DFT results

| compound | case | functional | remark | segregation energy relative to a substitutional site in bulk NiAl (negative = favorable segregation) [eV] |
|---|---|---|---|---|
| Σ3 (111)[1-10] symmetric tilt CSL boundary in CsCl-type NiAl with Al substituted by W | on an Al site at a distance of 1.8 Å from the grain boundary plane, 1 solute atom per 0.57 nm² of boundary | DFT-r2SCAN | not checked against measurements | -0.46 |